Simulation summary

Crystal; Symmetry; System; Functional; Volume per atom [Å³ per atom]
Li2SOH2; Pmn2_1; -; BEEF-vdW; 11.5
Y2TaP3O; Immm; -; SevenNet-0 (machine-learned potential); 20.3
Tl2SbBi; R3m; -; r2SCAN; 39.3
GaIn3NAs3; R3m; -; GFN1-xTB (tight binding); 23.8
CuNbS3; P21/m; -; r2SCAN+D3(BJ); 16.5
Ru8Mn4SbAs3; Pm-3m; uniaxial strain ∥ [001]: -0.75%; BEEF-vdW; 14.2
MgHf4N5; Immm; -; HSE06; 11.3
SrPbHf2O6; Imm2; -1.5% biaxial strain in the (100) plane; MACE-MPA-0 (machine-learned potential); 13.8